non-crystalline Ga-Zn oxide of metal composition Ga:Zn = 2:1, Zn atom (bonded to 3 O; to 4 O without the defect; 2.58 Å from the defect) at an O vacancy (charge 0; the missing O was bonded to 2 Ga and 1 Zn; nearest metals Ga at 1.5 Å, Ga at 1.7 Å, Zn at 2.6 Å, Zn at 3.2 Å and Ga at 3.6 Å) | HSE06 on r2SCAN geometries (remark: such values missed their lab check; a learned potential made the glass) | ⁶⁷Zn quadrupole coupling C_Q (eQV_zz/h) 55.7 MHz
4H-SiC in No. 186, Be-for-C substitution (Be(C)), 4H polytype, charge +2, on the C site with 4 Si at 1.89 Å, atom: Be with 3 C at 1.83 to 1.84 Å and 6 Si at 2.20 to 2.44 Å, part of the defect | PBEsol ΔSCF on r2SCAN geometries (remark: such values missed their lab check, which had only other elements) | Be 1s core-level binding energy shift relative to substitutional Be on the Si site in charge state -2 3.50 eV
InGaZnO₄, PKA on the O sublattice, layered, Ga/Zn-ordered structure, axes b < a < c, bonded to 2 Ga and 2 Zn, 182-atom cell at 0 K, kicked about 3° off [010], 33° from pointing at a bonded neighbour, on a line that passes 0.2 Å from the O atom 3.3 Å ahead, one trajectory after a recoil of 17.2 eV | PBEsol on r2SCAN geometries (remark: not checked against measurements) | E_stored (relaxed defect configuration) 5.18 eV
Si(100)-(2×1) slab with one OH at the same end of every dimer in a row and one H at the opposite end, I atom (bonded to Si of the surface; accepting an H bond from O) of reacted HI (split into I (on Si) and H (on Si)), coverage 0.85 per nm² | r2SCAN+rVV10 (remark: the surface is metastable, as it has a lower form; other products may be lower) | I–Si bond length to the surface 2.53 angstrom | H···A distance as acceptor A in O–H···A 2.71 angstrom | vertical position with respect to the top non-H surface atom prior to adsorption 0.6 angstrom